First-principles data

At the DFT-PBE level, SnSiO4 (P2) shows a CBM effective mass of 0.53 m₀.
According to PBEsol+D3(BJ), triclinic ordered Rb0.5K0.5HInBP2O9 (#1) has a CBM effective mass of 0.63 m₀.
At the PBE+D3(BJ) level, trigonal GaAl2In3N6 (#157) shows a CBM effective mass of 0.13 m₀.
At the DFT-PBEsol level, triclinic Mo2WCrO12 (#1) (remark: doubtful) shows a CBM effective mass of 1.28 m₀.
At the PBEsol+D3(BJ) level, tetragonal CdLi4Na2Cl8 (#139) shows a CBM effective mass of 0.46 m₀.
According to PBE+D3(BJ), orthorhombic WCu2S2Se2 (#42) (remark: doubtful) has a CBM effective mass of 1.14 m₀.
At the DFT-PBE level, rhombohedral AlInMgO4 (#160) shows a CBM effective mass of 0.31 m₀.
According to DFT-PBE, cubic ordered SrSe0.75S0.25 (#221) has a CBM effective mass of 0.40 m₀.